Calculated properties

freestanding (100)-oriented Hf$_{0.5}$Zr$_{0.5}$O$_{2}$ thin film 6 cation layers thick, cut from the ferroelectric orthorhombic Pca2_1 phase, P along c, Hf/Zr alternating planes, 1×2, bare, 2×Nd_Hf and 1×V_O per 51 Å² cell, dopants in the top cation layer at the undoped film's lower-vacuum-level face
functional: r²SCAN+rVV10
remark: not checked against measurements; the doped film is only metastable
average effective coordination number of Nd: 5.15
mean Nd–ligand bond length: 2.348 Å
average Bader charge of Nd: 2.15 e
Nd–Nd nearest-neighbour separation: 4.34 Å
closest Nd-to-O-vacancy distance: 2.10 Å
mean bond-vector change far from the dopant atoms: 0.04 Å